{"formula": "Hf2FeCo3Ni3", "sg": "P1, #1", "xc": "OFR2", "magnetic moment per atom [μB per atom]": 0.68}
{"formula": "RuCoCu", "case": "film, in (10-10) orientation,, thickness ~9 Å, Pd replacing the outermost Cu atoms", "xc": "r²SCAN", "magnetic moment per atom [μB per atom]": 0.94}
{"formula": "Ba2MnB2O6", "sg": "C2/m, #12", "case": "(100) surface, 12.5 Å thick film", "xc": "HISS", "remark": "not the ground state", "magnetic moment per atom [μB per atom]": 0.45}
{"formula": "rhombohedral lanthanum chromite", "xc": "r²SCAN", "remark": "not the ground state", "magnetic moment per atom [μB per atom]": 0.60}
{"formula": "NbNiSi2", "sg": "P4/nmm, #129", "case": "(100) surface, 3.5 Å thick film", "xc": "r²SCAN", "magnetic moment per atom [μB per atom]": 0.00}
{"formula": "NiTa2F12", "sg": "P-1, #2", "xc": "r²SCAN+rVV10", "magnetic moment per atom [μB per atom]": 0.13}
{"formula": "Mn2VCo4Ga", "sg": "Amm2, #38", "xc": "r²SCAN", "remark": "doubtful", "magnetic moment per atom [μB per atom]": 1.25}
{"formula": "Fe2PtAu", "case": "(110) film, about 8 Å thick, with Ag for the outermost Au", "xc": "v2-sregTM", "magnetic moment per atom [μB per atom]": 1.61}
{"formula": "ScFeCo2Sb2", "sg": "Pmn21, #31", "case": "(010) surface, 8.2 Å thick film", "xc": "GGA-PBEsol", "magnetic moment per atom [μB per atom]": 0.52}
{"formula": "Zn2Cr3AlSe8", "sg": "R-3m, #166", "xc": "r²SCAN", "magnetic moment per atom [μB per atom]": 0.64}
{"formula": "triclinic copper tungstate", "sg": "P-1, #2", "case": "(100) surface, 13.9 Å thick film", "xc": "r²SCAN", "remark": "not the ground state", "magnetic moment per atom [μB per atom]": 0.17}
{"formula": "YbFe2Ge2", "sg": "I4/mmm, #139", "case": "(100) surface, 7.7 Å thick film", "xc": "HISS", "remark": "doubtful: the result may owe much to the strain of another method's geometry", "magnetic moment per atom [μB per atom]": 0.91}
{"formula": "Sr2FeO3", "sg": "Immm, #71", "xc": "TM", "magnetic moment per atom [μB per atom]": 0.48}
{"formula": "MgVI4", "sg": "P2/m", "xc": "r²SCAN", "magnetic moment per atom [μB per atom]": 0.50}
{"formula": "Co3Si", "sg": "Pm-3m, #221", "xc": "GGA-PBEsol", "magnetic moment per atom [μB per atom]": 0.27}
{"formula": "ReCr2O6", "sg": "P42/mnm, #136", "case": "(001) surface, 9.0 Å thick film", "xc": "GGA-PBEsol", "magnetic moment per atom [μB per atom]": 0.61}